According to HSE06 hybrid DFT, La<sub>2</sub>O<sub>6</sub>SnSr in R3, #146 (+1% biaxial strain in the (0001) plane) (remark: doubtful) has a m<sub>h</sub>* (harmonic average over directions) of 1.603 mₑ.
At the DFT-LDA level, HSScSe in Cmc2<sub>1</sub>, #36 (+2% biaxial strain in the (010) plane) (remark: doubtful) shows a m<sub>h</sub>* (harmonic average over directions) of 0.491 mₑ.
At the GGA-PBEsol level, CdGaLiSe<sub>4</sub>Zn in I-4, #82 (+1.5% biaxial strain in the (110) plane) shows a m<sub>h</sub>* (harmonic average over directions) of 0.325 mₑ, a ΔE vs. the undeformed cell of 2.616 meV atom⁻¹ and a mean biaxial stress (tension positive) of 1.178 GPa.
According to rVV10, C<sub>18</sub>H<sub>16</sub>Cl<sub>2</sub>N<sub>4</sub>Pd in P-1, #2 (at 2 GPa) (remark: doubtful) has a m<sub>h</sub>* (harmonic average over directions) of 3.788 mₑ.
According to r2SCAN meta-GGA, Mn<sub>4</sub>Si<sub>7</sub> in P-4c2, #116 has a m<sub>h</sub>* (harmonic average over directions) of 1.942 mₑ.
According to GGA-PBEsol, BaF<sub>4</sub>Mg in Cmcm, #63 (+1% uniaxial strain along [010]) (remark: doubtful: two programs disagree under PBEsol) has a m<sub>h</sub>* (harmonic average over directions) of 4.865 mₑ.
According to r2SCAN meta-GGA, Be<sub>3</sub>MgTe<sub>4</sub> in P-43m, #215 has a m<sub>h</sub>* (harmonic average over directions) of 0.352 mₑ, a G<sub>Hill</sub> of 28.73 GPa, an E<sub>Hill</sub> of 73.01 GPa, a stiffness matrix element C11 of 81.40 GPa and a stiffness matrix element C12 of 38.83 GPa.
At the GGA-PBEsol level, ScSe<sub>3</sub>Y in P2<sub>1</sub>/m, #11 shows a m<sub>h</sub>* (harmonic average over directions) of 0.423 mₑ, a G<sub>Hill</sub> of 22.40 GPa, an E<sub>Hill</sub> of 55.52 GPa, a Poisson's ratio from the Hill-averaged bulk and shear moduli of 0.239 and a polycrystalline longitudinal elastic wave velocity v<sub>l</sub> of 3.692 km/s.
At the GGA-PBEsol level, spinel Ga<sub>2</sub>O<sub>4</sub>Zn in Fd-3m, #227 (+1% biaxial strain in the (001) plane) (remark: doubtful) shows a m<sub>h</sub>* (harmonic average over directions) of 1.628 mₑ.
At the GGA-PBEsol level, In4AlP3SbAs in Cc (P1 order with 100% unlike pairs) shows a m<sub>h</sub>* (harmonic average over directions) of 0.087 mₑ and a configurational energy (Cm ordering taken as zero) of 0.260 meV atom⁻¹.
At the HSE06+D3(BJ) level, C<sub>10</sub>H<sub>18</sub>Br<sub>2</sub>N<sub>4</sub>Se<sub>2</sub>Sn in P-1, #2 (remark: doubtful) shows a m<sub>h</sub>* (harmonic average over directions) of 2.922 mₑ.
According to PBEsol+U, Li<sub>2</sub>MnS<sub>4</sub>Sn in Pc, #7 has a m<sub>h</sub>* (harmonic average over directions) of 0.694 mₑ and a maximum site-projected spin moment of 4.512 μB.
According to rVV10, C<sub>18</sub>H<sub>16</sub>S<sub>2</sub> in P2<sub>1</sub>/c, #14 (at 1.5 GPa) (remark: doubtful: two programs disagree under rVV10) has a m<sub>h</sub>* (harmonic average over directions) of 3.292 mₑ.
According to rev-vdW-DF2, Pb<sub>2</sub>S<sub>3</sub>Sn in Amm2, #38 (-0.5% uniaxial strain along [001]) (remark: doubtful) has a m<sub>h</sub>* (harmonic average over directions) of 0.382 mₑ.
According to HSE06 hybrid DFT, BiBr<sub>6</sub>Cr in C2, #5 has a m<sub>h</sub>* (harmonic average over directions) of 2.232 mₑ and a maximum site-projected spin moment of 3.023 μB.
According to DFT-LDA, Ag<sub>2</sub>GeS<sub>4</sub>Zn in I-42m, #121 has a m<sub>h</sub>* (harmonic average over directions) of 0.225 mₑ.
At the r2SCAN meta-GGA level, O<sub>6</sub>PbV<sub>2</sub> in P-31m, #162 shows a m<sub>h</sub>* (harmonic average over directions) of 0.596 mₑ.
According to DFT-LDA, WAlO4 in C2/m (remark: doubtful) has a m<sub>h</sub>* (harmonic average over directions) of 4.572 mₑ.
At the SCAN level, AlH<sub>5</sub>Na<sub>2</sub> in P4/mmm, #123 shows a m<sub>h</sub>* (harmonic average over directions) of 0.933 mₑ.
According to DFT-LDA, ordered Cs<sub>0.5</sub>Rb<sub>0.5</sub>BrF<sub>2</sub> in R-3m, #166 (remark: doubtful: it relaxed to a cell whose proportions differ from the given one's by over 8%) has a m<sub>h</sub>* (harmonic average over directions) of 1.725 mₑ, a G<sub>Hill</sub> of 16.16 GPa, an E<sub>Hill</sub> of 42.49 GPa, a stiffness matrix element C11 of 54.45 GPa and a stiffness matrix element C12 of 26.87 GPa.
According to GGA-PBEsol, BrClH<sub>2</sub>O<sub>2</sub>PbSr in P3m1, #156 has a m<sub>h</sub>* (harmonic average over directions) of 1.812 mₑ.
At the mBJ level, Ga2Te5 in I4/m (+3% uniaxial strain along [100], other dimensions held) (remark: doubtful) shows a m<sub>h</sub>* (harmonic average over directions) of 0.515 mₑ.
At the r²SCAN+D4 level, As<sub>2</sub>SSe<sub>2</sub> in C2/m, #12 (at 2 GPa) shows a m<sub>h</sub>* (harmonic average over directions) of 0.417 mₑ and a median optical transition energy of 2.869 eV.
According to LDA (VWN), NiAs-type MgTe in P63/mmc (+3% biaxial strain in the (0001) plane) has a m<sub>h</sub>* (harmonic average over directions) of 0.231 mₑ.